First-principles data

DFT (LDA) run on CuAu-ordered Ga2AsSb (remark: without LO-TO splitting) finished: highest zone-center phonon = 244 cm-1
PBE+D3(BJ) run on Al4Te2SeS (No. 156), +1.5% biaxial strain in the (0001) plane (remark: without LO-TO splitting) finished: highest zone-center phonon = 446 cm-1